slab model of the orthorhombic Pbcn Hf<sub>0.5</sub>Zr<sub>0.5</sub>O<sub>2</sub> (100) surface (free-standing, 6 cation layers), -1.5% equibiaxial strain, adsorbate-free, plane-by-plane Hf/Zr alternation, hkl relative to a 4.9 × 5.7 × 5.2 Å cell
functional: r2SCAN+rVV10
remark: not checked against measurements; it may have no barrier to the lower form; only metastable
mean bond length of O bound to 2 cations (at the face with the higher vacuum level): 1.99 Å
mean Bader charge of O bound to 2 cations (at the face with the higher vacuum level): -1.25 e

a free-standing (101) film of 8 cation layers cut from polar orthorhombic (Pca21) HfO2, polar axis c, bare
functional: r2SCAN+rVV10
remark: not checked against measurements; it may have no barrier to the lower form; only metastable
mean bond length of O bound to 2 cations (at the polarization's negative face): 1.98 Å
mean Bader charge of O bound to 2 cations (at the polarization's negative face): -1.24 e
mean bond length of O bound to 3 cations (at the polarization's negative face): 2.12 Å
mean Bader charge of O bound to 3 cations (at the polarization's negative face): -1.30 e

freestanding (100) film of orthorhombic TiO<sub>2</sub> (brookite, space group Pbca) with a thickness of 6 cation layers, indexed with a = 9.2 Å, b = 5.4 Å, c = 5.1 Å, O adatoms in a peroxo configuration, 1 per 28 Å² cell on each face
functional: r2SCAN+rVV10
remark: not checked against measurements
mean bond length of O bound to 2 cations (at the surface): 1.83 Å
mean Bader charge of O bound to 2 cations (at the surface): -1.03 e
mean bond length of O bound to 3 cations (at the surface): 1.94 Å
mean Bader charge of O bound to 3 cations (at the surface): -1.16 e
mean bond length of peroxide O bound to 2 cations (at the surface): 2.02 Å
mean Bader charge of peroxide O bound to 2 cations (at the surface): -0.56 e

unsupported 7-cation-layer (001) slab cleaved from ferroelectric o-ZrO<sub>2</sub> (Pca21), polar along c, both faces bare and identified by their as-cleaved polarity
functional: r2SCAN+rVV10
remark: not checked against measurements; the film left that phase as it relaxed, and what it became depends on the search
mean bond length of O bound to 2 cations (at the polarization's negative face): 2.04 Å
mean Bader charge of O bound to 2 cations (at the polarization's negative face): -1.28 e
mean bond length of O bound to 3 cations (at the polarization's negative face): 2.07 Å
mean Bader charge of O bound to 3 cations (at the polarization's negative face): -1.29 e
mean bond length of O bound to 4 cations (at the polarization's negative face): 2.25 Å
mean Bader charge of O bound to 4 cations (at the polarization's negative face): -1.37 e

a free-standing (001) film of 6 cation layers cut from θ (C2/m) Al2O3, indexed on a 11.8 × 2.9 × 5.6 Å cell, 2×1 cell, with 1 × (O added as a peroxide) on each face per 34 Å² cell
functional: r2SCAN+rVV10
remark: not checked against measurements
mean bond length of O bound to 2 cations (at the surface): 1.79 Å
mean Bader charge of O bound to 2 cations (at the surface): -1.61 e
mean bond length of O bound to 3 cations (at the surface): 1.86 Å
mean Bader charge of O bound to 3 cations (at the surface): -1.65 e
mean bond length of O bound to 4 cations (at the surface): 1.91 Å
mean Bader charge of O bound to 4 cations (at the surface): -1.68 e

a free-standing (110) film of 4 cation layers cut from rutile (P42/mnm) GeO2, 2×1 cell, with 4 H2O taken up on each face per 36 Å² cell
functional: r2SCAN+rVV10
remark: not checked against measurements
mean bond length of O bound to 2 cations (at the surface): 1.83 Å
mean Bader charge of O bound to 2 cations (at the surface): -1.28 e
mean bond length of O bound to 3 cations (at the surface): 1.89 Å
mean Bader charge of O bound to 3 cations (at the surface): -1.30 e
mean bond length of OH bound to 1 cation (at the surface): 1.91 Å
mean Bader charge of OH bound to 1 cation (at the surface): -0.66 e

free-standing (10-10) film of 3 cation layers cut from hexagonal (P-3m1) La2O3, pristine surface, indexed using lattice parameters 3.9, 3.9 and 6.1 Å
functional: r2SCAN+rVV10
remark: not checked against measurements
mean bond length of O bound to 2 cations (at the surface): 2.22 Å
mean Bader charge of O bound to 2 cations (at the surface): -1.35 e
mean bond length of O bound to 4 cations (at the surface): 2.47 Å
mean Bader charge of O bound to 4 cations (at the surface): -1.39 e